First-principles data

When wurtzite ZnTe [No. 186] (biaxially strained by -2.4% in the (10$\bar{1}$0) plane) is calculated with r2SCAN, the static ε$_r$ is 9.9. When unstrained ZnTe (F-43m) is measured, the static permittivity is 10.1 (300 K).
We ran PBEsol on CuGaBr$_4$ [No. 82] and found that its static ε$_r$ is 5.7.
We ran r2SCAN on Ca$_2$HgF$_6$ [No. 71] (biaxially strained by -1.2% in the (001) plane) and found that its static ε$_r$ is 8.0.
When α-quartz GeO$_2$ [No. 152] (+1.6% [1$\bar{1}$00] uniaxial strain, lateral dimensions fixed) is calculated with r2SCAN, the static ε$_r$ is 5.9. When unstrained GeO2 (phase not stated) is measured, the static permittivity is 7.44 (in the basal plane, 298 K, infrared).
When K$_3$Ta$_2$AsO$_9$ [No. 164] is calculated with r²SCAN+D3(BJ)-ATM, the static ε$_r$ is 42.4.
We ran PBEsol on CsIrS₂ [No. 166] and found that its static ε$_r$ is 12.7.
When PbCd$_3$Se$_3$S [No. 8] is calculated with PBEsol, the static ε$_r$ is 11.5.
When Li2TiN2 [P-3m1] (+2.4% uniaxial strain along [1-100]) is calculated with LDA+U, the static ε$_r$ is 53.4.